Compound; Symmetry; Functional; Result
Mo₂NbTi₃C₆; No. 12; linear response in r2SCAN; EPC constant λ 0.87
TiZnLi₂O₄; No. 121; r2SCAN+U; "density 3.59 g/cc; energy above the convex hull of competing phases 51 meV per atom"